Calculated properties

Calculations on Na3Ni10O20 (No. 51) with r2SCAN+rVV10 yield a shear modulus of 41 GPa and a Young's modulus of 105 GPa.
With r2SCAN+rVV10, we obtain for Na4TiS4 (No. 114) a shear modulus of 6.5 GPa and a Young's modulus of 18 GPa.
Calculations on TiZn (No. 123) with r2SCAN+rVV10 yield a shear modulus of 70 GPa and a Young's modulus of 176 GPa.
With DFT-PBE, we obtain for VRu2Ir5 (Cmmm) a shear modulus of 201 GPa and a Young's modulus of 500 GPa.
With DFT-r2SCAN, we obtain for Hf6CoBi2 (No. 189) a shear modulus of 66 GPa and a Young's modulus of 169 GPa.
With DFT-r2SCAN, we obtain for V5N4 (No. 87) a shear modulus of 143 GPa and a Young's modulus of 354 GPa.
Calculations on Rb2BaMo2O8 (No. 166) with r2SCAN+rVV10 yield a shear modulus of 17 GPa and a Young's modulus of 46 GPa.
Calculations on Ra3BaSi2O4 (No. 31) with DFT-r2SCAN yield a shear modulus of 23 GPa and a Young's modulus of 58 GPa.
With DFT-r2SCAN, we obtain for BaZn2 (No. 74) a shear modulus of 9 GPa and a Young's modulus of 24 GPa.
With DFT-PBE, we obtain for cubic barium fluoride a shear modulus of 24 GPa and a Young's modulus of 63 GPa. Measurements on it find a shear modulus of 25.2 GPa and a Young's modulus of 65 GPa (cubic, 293 K, polycrystal average from single-crystal data).
With DFT-r2SCAN, we obtain for AgAlSnS4 (No. 74) a shear modulus of 30 GPa and a Young's modulus of 80 GPa.
Calculations on HfAs (No. 225) with DFT-r2SCAN yield a shear modulus of 68 GPa and a Young's modulus of 175 GPa.